First-principles data

dissociation of adsorbed cyclo[C(CH2CH3)CH(O)CHCHCH] into cyclo[C(CHCH3)CH(O)CHCHCH]* and H* on Rh(100); rev-vdW-DF2 (remark: this method missed its lab check); ETS − EIS, with the adsorbed reactant as initial state: 0.45 eV
the reaction H2O* → OH* + H* on Ru(0001) precovered with 1.9 chd per nm², 1.59 nm² cell, chd: 1,3-cyclohexadiene; r2SCAN+rVV10//rev-vdW-DF2 (remark: the same calculation in rev-vdW-DF2 missed its lab check on clean surfaces' barriers); ETS − EIS, with the adsorbed reactant as initial state: 0.63 eV; activation energy of the reverse reaction from the separately adsorbed products: 1.30 eV
decomposition of surface-bound N2O to surface-bound N2 and O on Ir(111) with 7.8 coadsorbed Cl atoms per nm², 1.03 nm² cell; rev-vdW-DF2 (remark: this method missed its lab check on clean surfaces' barriers; the layer rearranges into a higher form than its reference, and a lower one may exist; the search may have missed a lower arrangement of the layer); ETS − EIS, with the adsorbed reactant as initial state: 0.42 eV; activation energy of the reverse reaction from the separately adsorbed products: 1.86 eV; transition-state energy referenced to the vapor-phase reactant: 0.25 eV
decomposition of surface-bound Mo(CH2CHCHCH2)2 to surface-bound Mo(CH2CHCHCH2)(CH2CHCCH2) and hydrogen adatom on Mo(110); r2SCAN+rVV10//rev-vdW-DF2 (remark: the same calculation in rev-vdW-DF2 missed its lab check); ETS − EIS, with the adsorbed reactant as initial state: 0.62 eV